crystal & case & functional & remark & core-level W 4f7/2 binding energy (from the Fermi level, calibrated to one measured line) [eV] & core-level W 4f7/2 binding-energy shift (relative to the substrate's own line) [eV] & initial-state part of the W 4f7/2 shift (relative to the substrate's own line) [eV] & final-state (screening) part of the W 4f7/2 shift (relative to the substrate's own line) [eV] \\
\hline
bare (110)-oriented tungsten surface & surface W atom (bonded to 10 W, and to Co of the adsorbate; level with the adsorbate-free surface's top heavy atom; one of 4 alike) beside the adsorbed product of the step CoCp2 → Co(C5H5)* + C5H5*, surface concentration Γ = 0.88 nm⁻² & r2SCAN ΔSCF on r2SCAN+rVV10 geometries & its lab check passed, but had no case like this; the product may have lower forms & 31.23 & -0.16 & -0.10 & -0.06 \\